- ZrNb$_{3}$Fe$_{8}$ [P3m1], (11$\bar{2}$0) slab: DFT (PBEsol) surface formation energy 3.0 J m-2